| Crystal | Space group | Functional | Bulk modulus B0 [GPa] | experiment |
|---|---|---|---|---|
| rhombohedral Sn3MoS8 | R-3m | PET-OMat-S (machine-learned potential) | 33 | - |
| orthorhombic hafnium germanate | Cmmm | DFT (LDA) | 245 | HfGeO4 (I41/a): bulk modulus 242 GPa |
| rhombohedral CdPbSTe | R3m | PET-OMat-S (machine-learned potential) | 47 | - |
| monoclinic ordered Al0.25Ga0.75Sb0.75As0.25 | Cm | DFT (PBEsol) | 55 | - |
| monoclinic Nb2VHfN4 | P2/m | SevenNet-0 (machine-learned potential) | 290 | - |
| monoclinic NiCoFe2B4 | Pm | PET-OMat-S (machine-learned potential) | 267 | - |
| vacancy-ordered double perovskite cesium hexaiodostannate | - | MACE-MPA-0 (machine-learned potential) | 9 | - |
| rock-salt cadmium telluride | - | DFT (LDA) | 61 | bulk modulus 68.7 GPa (6-coordinate, high-pressure phase) |